Computed values

Crystal	System	Method	Remark	Quadrupole coupling C_Q of ¹⁷O [MHz]	Field-gradient asymmetry η
InGaZnO4 in the amorphous phase	O atom (bonded to 2 Ga and 2 Zn; 3.88 Å from the defect) at an O vacancy holding two H (charge 0; as two H on metals; the missing O was bonded to 3 In and 1 Ga; nearest metals Ga at 1.7 Å, In at 2.1 Å, In at 2.3 Å, In at 2.6 Å and Zn at 3.4 Å)	r2SCAN meta-GGA	such values missed their lab check; a learned potential made the glass; the sign means little, as η is near 1	-2.89	0.98